Calculated properties

clean Si(001)-2×1, band of the Si-As stretch of AsH2 bonded to Si (mixed with the motion of the slab's own bonds; one mode per cell) at the reacting site after the step AsH3(g) → AsH2* + H* (at the two atoms of one dimer (bare Si and bare Ge)), 2.4 nm² cell by r²SCAN+rVV10 (remark: the product may have lower forms; less sure, as it couples to atoms that were held) => fraction of the band's vibrational character from the assigned motion 61 %
2H-tungsten diselenide, nearest-neighbor V_W–Hᵢ pair, 2H polytype, at the measured lattice, charge -1 by DFT-r2SCAN (remark: such values missed their lab check, which had only other elements; the ground state's spin is unsure) => initial-state contribution to the W 4f XPS binding-energy shift from the pristine crystal, averaged over 2 atoms 4.2 Å from the defect centre -0.12 eV, initial-state shift in Se 3d core-electron binding energy (ΔCEBE) from its perfect-crystal value, for a single atom 4.6 Å from the defect center -0.28 eV, initial-state shift in W 4f core-electron binding energy (ΔCEBE) from its perfect-crystal value, for a single atom 4.8 Å from the defect center -0.24 eV, initial-state shift in W 4f core-electron binding energy (ΔCEBE) from its perfect-crystal value, for a single atom 5.7 Å from the defect center -0.29 eV
Rh (Fm-3m), free-standing 1.75 nm thick (110) film, 13 atomic layers, 300 K, current along [001] by DFT-r2SCAN (remark: not checked against measurements; magnetic here, unlike the bulk, perhaps spuriously; functionals differ widely on its moments) => ballistic conductance per unit width 25.5 G₀/nm, ballistic conductance per unit cross-sectional area 1.13 ×10¹⁵ S/m², ballistic conductance per unit area relative to bulk 0.475, fraction of bulk conductivity at the same constant scattering time 0.269, ballistic conductance fraction max(G↑, G↓)/(G↑ + G↓) 50 %
wurtzite gallium nitride, Fᵢ center, charge 0, spin 1/2, about Cs symmetry, nucleus: Ga with 4 N at 1.93 to 1.95 Å, 4.1 Å from the atom with the most spin, mean of 2 alike by DFT-HSE06 (remark: this charge is never the stable one; the isotropic part lacks core polarization) => A_iso(⁶⁹Ga) -3.22 MHz, b(⁶⁹Ga) (axial hf term, A∥ = a + 2b) 1.71 MHz
surface reaction MoO₂Cl₂(ads) + BH₂(ads) → MoO₂Cl(ads) + BH₂Cl(ads) on Mo(321) by optB88-vdW//rev-vdW-DF2 (remark: the same calculation in rev-vdW-DF2 missed its lab check; only an estimate, as no saddle converged; further bonds break past the saddle) => barrier height from the separately adsorbed reactants 1.53 eV
additional cobalt atom in an amorphous SiOCN matrix containing 11% hydrogen, charge 0, mean over cells' lowest sites by DFT-r2SCAN (remark: this method missed its lab check; the glass is a bond-switching model) => NN distance around Co 1.92 angstrom
dissociative attachment (e + P(OH) → OH⁻ + P, gas phase) by r²SCAN-D4//ωB97X-D3(BJ) (remark: not checked against measurements) => thermochemical reaction threshold ΔE(0 K) 2.15 eV
the gas-phase dissociative electron attachment e⁻ + BF3(OH2) → BF3⁻ + H2O by ωB97M-V//ωB97X-D3(BJ) (remark: not checked against measurements) => thermochemical reaction threshold ΔE(0 K) 0.91 eV
(Mg, Ti)-codoped w-AlN with Mg on 8.33% and Ti on 8.33% of cation sites, (0001) film at -2% biaxial strain, one quasi-random Al40Mg4Ti4N48 cell, single domain by DFT-PBEsol (remark: not checked against measurements) => stiffness matrix element C11 371 GPa, stiffness matrix element C12 162 GPa, stiffness matrix element C13 118 GPa, stiffness matrix element C33 341 GPa, stiffness matrix element C44 92 GPa
Ni_Si in Mo₃Si(110) (Si termination, depth 3.2 Å) by r²SCAN+rVV10 on rescaled rev-vdW-DF2 geometries (remark: the same calculation in rev-vdW-DF2 missed its lab check on pure metals) => substitutional defect formation energy E_f (μ_Ni from ferromagnetic bulk Ni, μ_Si from bulk Si) 1.24 eV
bare W(110) surface, reaction HfCl4 → HfCl3* + Cl* at a full inhibitor layer of CF3COOH (bound by CF3COOH → C2OF3* + O* + ½ H2; 3.4 per nm²), 1.48 nm² cell by rev-vdW-DF2//r²SCAN+rVV10 (remark: not checked against measurements; from a constrained structure, not a true saddle) => ETS relative to the separated reactants -0.89 eV, reaction barrier from the adsorbed state 0.03 eV, inhibitor-induced shift in transition-state energy (inhibited minus uninhibited surface, each at its best site) 1.73 eV
bare 4H-SiC(11-20) with adsorbed AlCl₃, coverage 0.93 per nm², intact by HSE06-D3//r²SCAN+rVV10 (remark: the same calculation in r2SCAN+rVV10 missed its lab check; counts from the monomer, though the vapour can be largely dimers) => ΔE_ads (negative means binding) -3.96 eV
gaseous InCl3 by RPBE//r²SCAN+rVV10 (remark: only r2SCAN+rVV10 has a lab check's verdict) => energy of dimerization per dimer, negative for a bound dimer -0.77 eV
P-doped wurtzite Al₀.₆₇Sc₀.₃₃N (4.17% anion substitution), stress-free, one quasi-random Al32Sc16P2N46 cell by DFT-HSE06 => piezoelectrically stiffened longitudinal sound velocity along the c axis 9.02 km/s
an isolated pair of neutral W and Re atoms, lowest electronic state found, head-on collision, by centre-of-mass energy by scalar-relativistic Hartree-Fock (remark: not checked against measurements; lacks spin-orbit coupling, which matters here) => r_min(E = 3 eV) 1.980 angstrom, r_min(E = 10 eV) 1.691 angstrom, r_min(E = 30 eV) 1.448 angstrom, r_min(E = 100 eV) 1.201 angstrom
bare Pt(111) surface, reaction Mo(CO)6 → Mo(CO)5* + CO* (dissociative adsorption), 1.07 nm² cell by transition-state theory on rev-vdW-DF2//r²SCAN+rVV10 (remark: r2SCAN+rVV10 missed its lab check on barriers; its electronic state is in doubt) => log k (base 10, s⁻¹) referenced to the adsorbed state, T = 100 °C 11.5, log k (base 10, s⁻¹) referenced to the adsorbed state, T = 200 °C 11.8, log k (base 10, s⁻¹) referenced to the adsorbed state, T = 300 °C 12.0, log k (base 10, s⁻¹) referenced to the adsorbed state, T = 400 °C 12.1
conversion of adsorbed CHCHCCHO and adsorbed oxygen into adsorbed CHCHCCO and adsorbed OH on Ru(10-15) by harmonic transition-state theory on optB88-vdW//rev-vdW-DF2 (remark: the same calculation in rev-vdW-DF2 missed its lab check on barriers) => log10 of the forward reaction rate per site in s⁻¹ at unit coverages and 200 °C -6.0, log10 of the forward reaction rate per site in s⁻¹ at unit coverages and 300 °C -2.6, log10 of the forward reaction rate per site in s⁻¹ at unit coverages and 400 °C -0.2, base-10 logarithm of the per-site reverse rate constant in s⁻¹ at 300 °C and unit coverages 0.0
amorphous In-Ga-Zn oxide (In:Ga:Zn = 3:1:2), O atom (bonded to 4 Zn at 1.91 to 2.21 Å), defect-free, quenched sample 1 by LAK on r²SCAN geometries (remark: such values missed their lab check; a learned potential made the glass; the sign means little, as η is near 1) => electric quadrupole coupling constant C_Q of the O-17 nucleus 2.17 MHz
unsupported 6-cation-layer HfO₂ (001) slab cleaved from the antipolar Pbca phase, indexed on a 10.0 × 5.2 × 5.0 Å cell, with 2 HF taken up on each face per 52 Å² cell by r²SCAN+rVV10 (remark: not checked against measurements) => surface relaxation of the metal-layer spacing d_1,2 compared with the bulk crystal (first layer outermost, mean of both surfaces) -9.5 %, surface relaxation of the metal-layer spacing d_2,3 compared with the bulk crystal (first layer outermost, mean of both surfaces) 2.4 %, surface relaxation of the metal-layer spacing d_3,4 compared with the bulk crystal (first layer outermost, mean of both surfaces) 0.3 %
SiHOC(CH3)(CHC(CH3)(O)) adsorbed on Co/Si-terminated CoSi2(110) by rev-vdW-DF2 => shortest C-Co distance (adsorbate C, surface Co) 2.09 angstrom, shortest O-Si distance (adsorbate O, surface Si) 1.72 angstrom, shortest C-Si distance (adsorbate C, surface Si) 1.94 angstrom, shortest Si-Co distance (adsorbate Si, surface Co) 2.18 angstrom, shortest Si(adsorbate)–Si(surface) bond length 2.40 angstrom, r_max(C–C), adsorbate-internal bonds 1.51 angstrom
Σ29(730) symmetric tilt grain boundary about the [001] axis in fcc Al by DFT-PBEsol (remark: the same calculation in r2SCAN missed its lab check) => σGB (grain boundary energy) 0.613 J m-2
β-phase Si₃N₄ (0001) surface with areal densities of 6.0 NH₂/nm² and 6.0 NH/nm², band of the antisymmetric Si-N stretch of NH bonded to two Si (one mode per cell) at the reacting site after the step N-H* + SiMe3Cl → N-SiMe3* + HCl, 1.5 nm² cell by rev-vdW-DF2 (remark: the product may have lower forms) => mean internuclear distance r of the bonds taking part in the stretch 1.731 angstrom
clean strained Ge(001)-(2×1), ε∥ = −3.0%, reaction SiH4(g) → SiH3* + H* (dissociative adsorption) at the two atoms of one dimer (bare Ge and bare Ge), 2.41 nm² cell by r²SCAN+rVV10 => formed Si-Ge bond length in the final state (FS) 2.37 angstrom, formed H-Ge bond length in the final state (FS) 1.54 angstrom
polar o-HfO₂ co-doped with cation-site Gd (3.12%) and anion-site F (1.56%), stress-free, one quasi-random Hf31GdO63F cell, uniform polarization reversal with oxygen crossing the cation planes, through Pbcm by HSE06 on r²SCAN+rVV10 geometries (remark: 4f levels left out) => theoretical band gap (at the transition state) 5.86 eV
amorphous In-Ga-Zn oxide (In:Ga:Zn = 2:1:1), O atom (bonded to 2 Ga and 1 Zn; 3.07 Å from the defect) at an O vacancy holding one H (charge -1; as H on metal; the missing O was bonded to 2 In and 1 Ga; nearest metals Ga at 1.5 Å, In at 1.7 Å, In at 2.3 Å, Ga at 3.8 Å and In at 3.9 Å) by LAK on r²SCAN geometries (remark: such values missed their lab check; a learned potential made the glass; metals trap two of the electrons, and in HSE06 such forms are almost never as stable as charge +1; the sign means little, as η is near 1) => electric quadrupole coupling constant C_Q of the O-17 nucleus 4.48 MHz
O-covered Ir(111) (0.25 ML, fcc sites, 2×2), O atom (bonded to Mo) of intact adsorbed MoO2Cl2, coverage 0.98 per nm² by PBEsol ΔSCF on r²SCAN+rVV10 geometries (remark: not checked against measurements; a bond of the surface opens) => O 1s CLS vs. Mo-bonded O in gas-phase MoO₂Cl₂ (WF of the adsorbate-free surface added) -2.88 eV
amorphous InGaZnO4 (cooled at 3 K/ps), O atom (neighbours Ga at 1.88 Å (which has 4 O), Ga at 1.89 Å (3 O), Ga at 1.92 Å (4 O); 3.01 Å from the defect) at an O vacancy (charge 0; the missing O was bonded to 1 In and 2 Ga; nearest metals Ga at 1.7 Å, In at 1.9 Å, Ga at 2.4 Å, In at 3.3 Å and Ga at 3.4 Å), 1 eV broadening, energy scale calibrated to ZnO's measured peak by LAK with a full core hole on r²SCAN geometries (remark: not checked against measurements; a learned potential made the glass) => O K-edge absorption cross section at the 1st of 3 peaks 1.06 Mb, absolute height of the 2nd of 3 peaks in the oxygen K-edge absorption spectrum 0.92 Mb, O K-edge XANES intensity at the top of peak 3 of 3 (as a cross section) 0.93 Mb
W adatom on a freestanding WSi₂N₄ monolayer by r²SCAN+rVV10 (remark: not checked against measurements) => binding energy of the free neutral atom to the sheet (positive if bound) 0.37 eV
zirconia (ZrO₂) (Pca2₁), Mo_Zr center by DFT-r2SCAN => nearest-neighbour Mo–O distance, charge state -4 2.10 angstrom, off-center displacement of Mo (charge state -4) 0.72 angstrom
gas-phase dissociative electron attachment e⁻ + 4-CF3C6H4NH2 → C7H4F3 (SMILES FC(F)(F)c1cc[c]cc1) + NH2⁻, parent molecule: 4-(trifluoromethyl)aniline by B2GP-PLYP-D3(BJ)//ωB97X-D3(BJ) (remark: not checked against measurements) => thermochemical reaction threshold ΔE(0 K) 3.89 eV
amorphous 5:1:6 indium-gallium-zinc oxide, O atom (bonded to 2 In and 2 Zn; 3.26 Å from the defect) at an O vacancy holding two H (charge 0; as two H on metals; the missing O was bonded to 2 In and 1 Ga; nearest metals Ga at 1.8 Å, In at 2.1 Å, Zn at 3.0 Å, In at 3.2 Å and Zn at 3.4 Å) by LAK on r²SCAN geometries (remark: such values missed their lab check; a learned potential made the glass; includes a lasting rearrangement of the glass) => electric quadrupole coupling constant C_Q of the O-17 nucleus 4.48 MHz
amorphous 4:2:3 indium-gallium-zinc oxide, O atom (neighbours Ga at 1.82 Å (which has 3 O), Zn at 1.93 Å (4 O), Zn at 1.93 Å (4 O); 2.76 Å from the defect) at an O vacancy (charge +1; the missing O was bonded to 1 In, 1 Ga and 1 Zn; nearest metals Ga at 1.7 Å, In at 2.3 Å, Zn at 2.4 Å, In at 2.9 Å and Zn at 3.2 Å) by DFT-r2SCAN (remark: a learned potential made the glass; it may ionize in a larger cell; this form is never the stable one in HSE06) => Ns↑ − Ns↓ in the atom's PAW sphere 0.007 electrons, p component of the local spin magnetization in the PAW sphere 0.044 electrons